Calculated properties

According to hybrid DFT (HSE06), a Sr-on-La substitution complexed with the H interstitial in rhombohedral AlLaO3 (most stable geometry for each charge state) (remark: rough, as the host's stress is far from linear; depends on the cell's size; not checked against measurements) has a pressure coefficient of ε(+1/0) − EV of -8 meV/GPa and a rate of change with pressure of EC − ET for the (+1/0) level of -1 meV/GPa.